First-principles data

Formula & System & Method & Remark & Result \\
\hline
low-density a-InGaZnO4 (ρ = 5.24 g/cm³) & O atom (bonded to 2 In and 1 Zn; 3.59 Å from the defect) at an O vacancy with one H 2.5 Å away (charge -1; as H on metal; the missing O was bonded to 2 In and 2 Zn; the metals nearest to the vacant site are In at 1.7 Å, Zn at 1.8 Å, In at 2.1 Å, Zn at 2.3 Å and Ga at 3.4 Å) & DFT (r2SCAN) & such values missed their lab check; a learned potential made the glass; it may ionize in a larger cell; metals trap two of the electrons, and in HSE06 such forms are almost never as stable as charge +1 & quadrupole coupling C_Q of ¹⁷O 4.80 MHz; field-gradient asymmetry η 0.49 \\
amorphous In-Ga-Zn-O (In:Ga:Zn = 5:1:6) & O atom (bonded to 1 In, 1 Ga and 1 Zn; to 2 In, 1 Ga and 1 Zn without the defect; 1.80 Å from the defect) at interstitial H (charge -1; as a hydroxyl; nearest metals Ga at 2.4 Å, In at 2.5 Å, Ga at 2.5 Å, Zn at 2.6 Å and Zn at 2.6 Å) & LAK on r2SCAN geometries & such values missed their lab check; a learned potential made the glass; it may ionize in a larger cell; metals trap two of the electrons, and in HSE06 such forms are almost never as stable as charge +1; includes a lasting rearrangement of the glass & quadrupole coupling C_Q of ¹⁷O 3.19 MHz \\
amorphous In-Zn-O with In:Zn = 2:1 & O atom (bonded to 3 In and 1 Zn at 2.07 to 2.14 Å), defect-free, melt-quenched sample 6 & DFT (r2SCAN) & such values missed their lab check; a learned potential made the glass & quadrupole coupling C_Q of ¹⁷O 3.24 MHz; field-gradient asymmetry η 0.83 \\
amorphous In-Ga-O with In:Ga = 1:2 & O atom (bonded to 1 In and 2 Ga at 1.83 to 2.08 Å), defect-free, melt-quenched sample 4 & HSE06 on r2SCAN geometries & such values missed their lab check; a learned potential made the glass & quadrupole coupling C_Q of ¹⁷O 5.93 MHz \\
amorphous In-Zn-O with In:Zn = 1:3 & O atom (bonded to 3 In and 1 Zn at 2.00 to 2.36 Å), defect-free, melt-quenched sample 7 & HSE06 on r2SCAN geometries & such values missed their lab check; a learned potential made the glass & quadrupole coupling C_Q of ¹⁷O -2.27 MHz \\
amorphous In-Zn-O with In:Zn = 5:1 & O atom (bonded to 3 In and 1 Zn at 2.04 to 2.19 Å), defect-free, melt-quenched sample 4 & DFT (r2SCAN) & such values missed their lab check; a learned potential made the glass & quadrupole coupling C_Q of ¹⁷O 2.15 MHz; field-gradient asymmetry η 0.84 \\
amorphous In-Ga-Zn-O (In:Ga:Zn = 3:2:1) & O atom (bonded to 1 Ga and 2 Zn; 3.32 Å from the defect) at an O vacancy (charge 0; the missing O was bonded to 2 In, 1 Ga and 1 Zn; nearest metals Ga at 1.5 Å, In at 2.1 Å, In at 2.6 Å, Zn at 2.9 Å and Zn at 3.0 Å) & DFT (r2SCAN) & such values missed their lab check; a learned potential made the glass & quadrupole coupling C_Q of ¹⁷O 5.02 MHz; field-gradient asymmetry η 0.43 \\
amorphous In-Ga-Zn-O (In:Ga:Zn = 2:1:1) & O atom (bonded to 2 In and 1 Ga; 2.61 Å from the defect) at interstitial H (charge -1; as H on metal; nearest metals In at 1.8 Å, In at 2.1 Å, In at 2.8 Å, Ga at 3.1 Å and In at 3.2 Å) & HSE06 on r2SCAN geometries & such values missed their lab check; a learned potential made the glass; usually not the lowest form at this charge & quadrupole coupling C_Q of ¹⁷O 5.20 MHz \\
amorphous Ga-Zn-O with Ga:Zn = 1:5 & O atom (bonded to 4 Zn; 3.08 Å from the defect) at interstitial H (charge -1; as H on metal; nearest metals Zn at 1.6 Å, Zn at 1.7 Å, Zn at 2.4 Å, Zn at 2.4 Å and Zn at 3.0 Å) & LAK on r2SCAN geometries & such values missed their lab check; a learned potential made the glass; usually not the lowest form at this charge; the sign means little, as η is near 1 & quadrupole coupling C_Q of ¹⁷O 2.22 MHz \\
amorphous In-Ga-O with In:Ga = 3:1 & O atom (bonded to 4 In; 3.02 Å from the defect) at an O vacancy holding one H (charge +1; as H on metal; the missing O was bonded to 4 In; nearest metals In at 2.2 Å, In at 2.4 Å, In at 2.6 Å, In at 2.7 Å and Ga at 2.9 Å) & LAK on r2SCAN geometries & such values missed their lab check; a learned potential made the glass & quadrupole coupling C_Q of ¹⁷O 3.13 MHz \\
amorphous In-Ga-Zn oxide (In:Ga:Zn = 2:3:1) & O atom (bonded to 1 In and 2 Ga; 3.72 Å from the defect) at interstitial H (charge -1; as a hydroxyl; nearest metals Ga at 2.3 Å, In at 2.7 Å, In at 2.8 Å, In at 3.1 Å and Ga at 3.2 Å) & HSE06 on r2SCAN geometries & such values missed their lab check; a learned potential made the glass; it may ionize in a larger cell; metals trap two of the electrons, and in HSE06 such forms are almost never as stable as charge +1 & quadrupole coupling C_Q of ¹⁷O 4.22 MHz \\
amorphous Ga-Zn-O with Ga:Zn = 2:1 & O atom (bonded to 2 Ga and 2 Zn at 1.90 to 2.14 Å), defect-free, melt-quenched sample 6 & HSE06 on r2SCAN geometries & such values missed their lab check; a learned potential made the glass & quadrupole coupling C_Q of ¹⁷O -2.49 MHz \\
amorphous In-Ga oxide (In:Ga = 1:5) & O atom (bonded to 1 In and 2 Ga; 3.74 Å from the defect) at an O vacancy (charge +2; the missing O was bonded to 1 In and 2 Ga; nearest metals Ga at 2.1 Å, In at 2.3 Å, Ga at 3.1 Å, Ga at 3.5 Å and In at 3.6 Å) & HSE06 on r2SCAN geometries & such values missed their lab check; a learned potential made the glass & quadrupole coupling C_Q of ¹⁷O 4.10 MHz \\
amorphous In-Ga-Zn-O (In:Ga:Zn = 1:4:1) & O atom (bonded to 1 In and 2 Ga; 3.59 Å from the defect) at an O vacancy holding one H (charge -1; as H on metal; the missing O was bonded to 1 In and 2 Ga; nearest metals Ga at 1.8 Å, Ga at 2.0 Å, In at 2.5 Å, Zn at 3.3 Å and Ga at 3.4 Å) & HSE06 on r2SCAN geometries & such values missed their lab check; a learned potential made the glass; it may ionize in a larger cell; metals trap two of the electrons, and in HSE06 such forms are almost never as stable as charge +1 & quadrupole coupling C_Q of ¹⁷O 5.49 MHz \\
amorphous In-Ga-Zn-O (In:Ga:Zn = 2:1:3) & O atom (bonded to 1 In, 1 Ga and 1 Zn; 3.24 Å from the defect) at an O vacancy (charge 0; the missing O was bonded to 1 Ga and 3 Zn; nearest metals Ga at 1.6 Å, Zn at 1.7 Å, Zn at 1.9 Å, Zn at 2.4 Å and Zn at 3.4 Å) & DFT (r2SCAN) & such values missed their lab check; a learned potential made the glass & quadrupole coupling C_Q of ¹⁷O 5.71 MHz; field-gradient asymmetry η 0.21 \\
amorphous In-Ga-Zn-O (In:Ga:Zn = 3:1:1) & O atom (bonded to 1 In and 2 Ga; 2.50 Å from the defect) at an O vacancy with one H 2.7 Å away (charge -1; as H on metal; the missing O was bonded to 2 In and 1 Ga; the metals nearest to the vacant site are In at 1.5 Å, Ga at 1.7 Å, In at 2.9 Å, Zn at 3.2 Å and In at 3.3 Å) & HSE06 on r2SCAN geometries & such values missed their lab check; a learned potential made the glass; metals trap two of the electrons, and in HSE06 such forms are almost never as stable as charge +1; includes a lasting rearrangement of the glass & quadrupole coupling C_Q of ¹⁷O 4.61 MHz \\
amorphous In-Ga-Zn-O (In:Ga:Zn = 1:2:1) & O atom (bonded to 1 In and 2 Ga at 1.86 to 2.19 Å), defect-free, melt-quenched sample 8 & HSE06 on r2SCAN geometries & such values missed their lab check; a learned potential made the glass & quadrupole coupling C_Q of ¹⁷O 5.50 MHz \\
amorphous In-Ga-Zn-O (In:Ga:Zn = 2:1:2) & O atom (bonded to 2 In and 1 Zn; 3.48 Å from the defect) at interstitial H (charge +1; as a hydroxyl; nearest metals Zn at 2.4 Å, In at 2.7 Å, In at 2.7 Å, In at 2.8 Å and Zn at 2.9 Å) & DFT (r2SCAN) & such values missed their lab check; a learned potential made the glass & quadrupole coupling C_Q of ¹⁷O 4.54 MHz; field-gradient asymmetry η 0.35 \\
amorphous In-Zn oxide (In:Zn = 1:1) & O atom (bonded to 3 In; 2.49 Å from the defect) at an O vacancy (charge +2; the missing O was bonded to 4 In; nearest metals In at 2.3 Å, In at 2.5 Å, In at 2.7 Å, In at 2.8 Å and Zn at 3.1 Å) & HSE06 on r2SCAN geometries & such values missed their lab check; a learned potential made the glass; includes a lasting rearrangement of the glass & quadrupole coupling C_Q of ¹⁷O 6.37 MHz \\
amorphous Ga-Zn-O with Ga:Zn = 1:2 & O atom (bonded to 1 Ga and 2 Zn at 1.83 to 1.94 Å), defect-free, melt-quenched sample 3 & HSE06 on r2SCAN geometries & such values missed their lab check; a learned potential made the glass & quadrupole coupling C_Q of ¹⁷O 4.42 MHz \\
amorphous In-Ga-O with In:Ga = 1:1 & O atom (bonded to 3 Ga; 3.45 Å from the defect) at an O vacancy (charge +2; the missing O was bonded to 1 In and 2 Ga; nearest metals In at 2.2 Å, Ga at 2.4 Å, Ga at 2.8 Å, In at 2.9 Å and In at 3.4 Å) & DFT (r2SCAN) & such values missed their lab check; a learned potential made the glass; includes a lasting rearrangement of the glass & quadrupole coupling C_Q of ¹⁷O 4.58 MHz; field-gradient asymmetry η 0.41 \\
amorphous In2O3 & O atom (bonded to 3 In; 3.47 Å from the defect) at interstitial H (charge -1; as H on metal; nearest metals In at 1.7 Å, In at 2.2 Å, In at 2.6 Å, In at 2.8 Å and In at 2.9 Å) & HSE06 on r2SCAN geometries & such values missed their lab check; a learned potential made the glass; usually not the lowest form at this charge & quadrupole coupling C_Q of ¹⁷O 5.26 MHz \\
amorphous Ga-Zn oxide (Ga:Zn = 1:1) & O atom (bonded to 2 Ga and 1 Zn; to 3 Ga and 1 Zn without the defect; 2.84 Å from the defect) at an O vacancy (charge +2; the missing O was bonded to 2 Ga and 1 Zn; nearest metals Zn at 2.1 Å, Ga at 2.1 Å, Ga at 2.5 Å, Ga at 3.1 Å and Ga at 3.7 Å) & HSE06 on r2SCAN geometries & such values missed their lab check; a learned potential made the glass; includes a lasting rearrangement of the glass & quadrupole coupling C_Q of ¹⁷O -4.25 MHz \\
amorphous In-Ga-Zn-O (In:Ga:Zn = 5:1:3) & O atom (bonded to 1 In, 1 Ga and 2 Zn; 2.65 Å from the defect) at an O vacancy (charge 0; the missing O was bonded to 2 In and 2 Zn; nearest metals Zn at 1.5 Å, In at 1.9 Å, In at 2.0 Å, Zn at 2.9 Å and Zn at 3.5 Å) & DFT (r2SCAN) & such values missed their lab check; a learned potential made the glass; the structure isn't a minimum in HSE06 & quadrupole coupling C_Q of ¹⁷O 1.74 MHz; field-gradient asymmetry η 0.75 \\